DFT results

Q: What does HSE06 on r2SCAN geometries give for an O atom (bonded to 1 In, 1 Ga and 1 Zn; 3.26 Å from the defect) at interstitial H (charge -1; as H on metal; nearest metals Zn at 1.8 Å, In at 1.9 Å, Ga at 2.9 Å, Zn at 3.1 Å and In at 3.1 Å) in amorphous In-Ga-Zn oxide (In:Ga:Zn = 3:2:1) (remark: such values missed their lab check; a learned potential made the glass; usually not the lowest form at this charge)?
A: The ¹⁷O QCC (C_Q) is 5.61 MHz.

Task: estimate the HSE06 on r2SCAN geometries result for an O atom (bonded to 2 In and 1 Zn at 1.98 to 2.10 Å) in low-density amorphous structure of InGaZnO₄ at 5.53 grams per cubic centimetre (pristine, quenched model 7) (remark: such values missed their lab check; a learned potential made the glass).
Answer: ¹⁷O QCC (C_Q) 5.11 MHz